crystal, space group, case, functional, remark, result
In4Bi3, #148, "neutral antisite Bi on the In sublattice (BiIn) (site 1 of 3), in the indium-rich limit, using a cell of 28 atoms", hybrid DFT (HSE06), doubtful: it includes the strain energy of another functional's geometry, ΔEf 0.3 eV
CoZnSb, #216, "neutral Co monovacancy (VCo), 24-site supercell, all Δμ = 0 relative to the elemental phases", DFT (PBEsol), -, ΔEf 0.2 eV
HfGe3O8, #10, "Si-for-Ge substitution (SiGe) (site 2 of 2), 1 in every 12 substituted", B1WC, -, theoretical largest gap near EF 3.255 eV; theoretical energy gap between occupied and unoccupied states 3.255 eV
Cd2Zn3S4Se, #44, "(010) slab, 7.9 Å thin film", HISS, doubtful: it includes the strain energy of another functional's geometry, surface energy σ 0.4 J/m2
YScSb2, #164, -, hybrid DFT (HSE06), -, electronic DOS in a window of about ±0.2 eV centered on the Fermi energy 0.123 states/eV per atom
Hf5TiSi4, #83, -, MS2, -, electronic DOS in a window of about ±0.4 eV centered on the Fermi energy 0.711 states/eV per atom
hexagonal LaH3O3, P63/m, "(0001) surface, 5.7 Å film", HISS, -, E_vac − E_CBM 0.9 eV
VMo4Si10, #139, "Sb-for-Si substitution (Sb_{Si}) (site 5 of 5), with 5% antimony", DFT (r2SCAN), -, cell parameter a 3.209 Å; length of lattice vector c 39.41 Å; average distance from the dopant site to its 10 nearest neighbors 2.715 Å; volumetric strain based on volume per atom 2.489 %
CoNiZn2, #225, -, DFT (PBEsol), -, electronic DOS in a window of about ±0.4 eV centered on the Fermi energy 0.838 states/eV per atom
Nb5Mo4Al, #123, "(110) slab, 9.1 Å thin film", r2SCAN+SOC, -, work function φ 4.6 eV
MgLu2TiO6, #148, -, DFT (PBEsol), -, bulk elastic modulus 124 GPa
TaMoS3Te, #10, "Sb-for-Mo substitution (SbMo), 1 in every 4 substituted", HSE06+D3(BJ), -, ΔE_sub 4.4 eV